{"formula": "Lu3GeS2", "sg": "P-3m1", "case": "with the lattice vectors of Sc3GeS2", "xc": "DFT (PBEsol)", "resistivity from phonons at 300 K (in the basal plane) [μΩ cm]": 31.81, "resistivity from phonons at 300 K (along c) [μΩ cm]": 40.26, "electron-phonon coupling constant λ": 0.435, "electrons' mean free path at 300 K [nm]": 5.536}
{"formula": "Hf4InB2P", "sg": "P-6m2", "xc": "DFT (r2SCAN)", "resistivity from phonons at 300 K (in the basal plane) [μΩ cm]": 32.29, "resistivity from phonons at 300 K (along c) [μΩ cm]": 596.4, "electron-phonon coupling constant λ": 0.625, "electrons' mean free path at 300 K [nm]": 3.471}